Q: What does AM05 give for ordered In<sub>0.2</sub>Al<sub>0.8</sub>Sb<sub>0.2</sub>As<sub>0.8</sub> [Imm2, no. 44]?
A: The hole mass (harmonic mean over directions) is 0.190 m_e.

Q: What does PBEsol give for ScZrTi<sub>2</sub>Bi<sub>2</sub> [I4mm, no. 107] (remark: without LO-TO splitting)?
A: The highest zone-center phonon frequency is 272 cm⁻¹.

Q: What does PBEsol give for KNa<sub>2</sub>Au<sub>3</sub>SbP [R3m, no. 160] (+1.6% (0001) biaxial strain, out-of-plane dimension fixed)?
A: The energy relative to the unstrained cell is 2.727 meV/atom and the mean in-plane stress, positive in tension is 1.076 GPa.

Q: What does PBEsol give for Ag<sub>4</sub>Al<sub>3</sub> [Immm, no. 71] (-1% equibiaxial strain in (001))?
A: The volume is 15.9 Å³ per atom.